Computed values

When an O atom (neighbours In at 2.15 Å (which has 6 O), In at 2.22 Å (6 O), Zn at 2.26 Å (3 O), In at 2.45 Å (5 O), In at 2.46 Å (6 O); 2.69 Å from the defect) at an O vacancy holding one H (charge 0; as H on metal; the missing O was bonded to 1 In and 2 Zn; nearest metals Zn at 1.3 Å, Zn at 2.1 Å, In at 2.1 Å, Ga at 3.1 Å and Zn at 3.7 Å) in a-InGaZnO4 (low density, 5.53 g/cc) is calculated with LAK on r2SCAN geometries (remark: a learned potential made the glass; it may ionize in a larger cell; this form is never the stable one in HSE06), the integrated s spin density within the atom's PAW sphere is 0.015 electrons and the p-orbital spin population in the atom's PAW sphere is 0.082 electrons.